Calculated properties

Formula  System  Theory  Remark  Result
Si (Fd-3m) substitutionally doped with 1.5×10²¹ cm⁻³ Ga (3.12 at.%)  neutral dopants in a periodic supercell, undoped r2SCAN lattice parameters  DFT (r2SCAN)  not checked against measurements  change in the hole Fermi energy due to spin-orbit coupling (measured down from the valence band edge, rigid-band undoped host, same hole count) 0.015 eV
3C-SiC (F-43m) at a substitutional Te doping level of 4.5×10²⁰/cm³ (0.926% of Si sites)  neutral dopants in a periodic supercell, undoped r2SCAN lattice parameters  DFT (r2SCAN)  not checked against measurements  difference in Fermi level depth in the conduction band (with SOC minus without, undoped host, rigid bands, equal electron count) 0.000 eV